Simulation summary

* inverse perovskite Sc3AlN: PET-OMAD-S (machine-learned potential) heat of formation -1.18 eV per atom
* Hf2Ti3NbN6 [P-6m2, no. 187]: r2SCAN+rVV10 (remark: doubtful: it includes the strain energy of another functional's geometry) heat of formation -1.82 eV per atom
* Ca2O2BrCl [C2/m, no. 12]: r2SCAN+D3(BJ) heat of formation -2.41 eV per atom
* Pt2NiZn [Cmmm, no. 65]: vdW-DF2 heat of formation -0.29 eV per atom
* ZnInAlSe2S2 [C2, no. 5]: LDA (remark: doubtful: it includes the strain energy of another functional's geometry) heat of formation -0.78 eV per atom
* Mg5Ni [P4/mmm, no. 123]: LDA (remark: doubtful: it includes the strain energy of another functional's geometry) heat of formation -0.03 eV per atom
* Ta2V3Mn [R-3m, no. 166]: AM05 (remark: doubtful: it includes the strain energy of another functional's geometry) heat of formation -0.24 eV per atom
* Hf2AgNi3Al2 [P-4m2, no. 115]: HSE06 heat of formation -0.47 eV per atom
* WPtNi [P4/nmm, no. 129]: PBEsol heat of formation -0.10 eV per atom
* Mg3HgS4 [Cmmm, no. 65]: PET-OMat-S (machine-learned potential) heat of formation -1.01 eV per atom
* Al5NAs4 [Imm2, no. 44]: SCAN+rVV10 heat of formation -0.63 eV per atom
* InGa2Al3As6 [P3m1, no. 156]: LDA heat of formation -0.35 eV per atom